Calculated properties

| crystal | symmetry | case | functional | result |
|---|---|---|---|---|
| Ga3Al2P2Sb3 | R3m | +6.75% shear strain between [11-20] and [1-100] | HSE06 | calculated minimum vertical band gap 0.485 eV; energy relative to the unstrained structure 15.94 meV per atom; shearing stress 3.029 GPa |
| LaTiTaO6 | P-31c | - | MVS | calculated VBM–CBM gap 4.1 eV |
| Ti4GaC2Se | P-6m2 | - | SevenNet-l3i5 (machine-learned potential) | bulk modulus B 140 GPa |
| Co2Pt2Al | C2/m | - | optB88-vdW | density of states within about 0.2 eV of the Fermi energy 0.950 states/eV per atom; spin polarisation of the electronic states near the Fermi level -49.83 %; largest atomic spin magnetic moment 1.427 μ_B |